Calculated properties

* c-Si, pair made of a substitutional S atom and a substitutional Te atom (S_Si–Te_Si), charge +1, spin 1/2, about Cs symmetry, nucleus: Si with 1 S at 2.29 Å and 3 Si at 2.33 to 2.36 Å, 3.97 Å from the atom with the most spin: HSE06 (remark: probably depends on the cell's size; sensitive to the k-mesh; the isotropic part lacks core polarization) principal ²⁹Si hyperfine value (smallest in size) -12.1 MHz, principal ²⁹Si hyperfine value (middle in size) -12.4 MHz, principal ²⁹Si hyperfine value (largest in size) -34.4 MHz
* 4H-SiC, pair made of B on the C site and vanadium on the Si site, 4H polytype, charge -1, spin 1/2, on the quasi-cubic site of C and the quasi-cubic site of Si, about Cs symmetry, nucleus: Si with 3 C at 1.90 to 1.92 Å and 1 B at 1.92 Å, 3.21 Å from the atom with the most spin, mean of 2 alike: HSE06 (remark: a mean over unlike nuclei or directions; sensitive to the k-mesh; the isotropic part lacks core polarization) principal ²⁹Si hyperfine value (smallest in size) -31.3 MHz, principal ²⁹Si hyperfine value (middle in size) -31.6 MHz, principal ²⁹Si hyperfine value (largest in size) -36.4 MHz